DFT results

[HSE06 (partly with r²SCAN force constants) + T-matrix and Boltzmann transport] alpha-BeO, N_O, -1 charge state, 1 × 10²⁰ defects per cm³, excluding phonon scattering by free carriers (remark: the same calculation in r2SCAN missed its lab check on dopants that give free carriers; the defect's scattering is probably a little low; the change in the bonds probably reaches beyond the atoms calculated): lattice thermal conductivity perpendicular to the c axis at 300 K = 327 W m-1 K-1, lattice thermal conductivity along the c axis at 300 K = 322 W m-1 K-1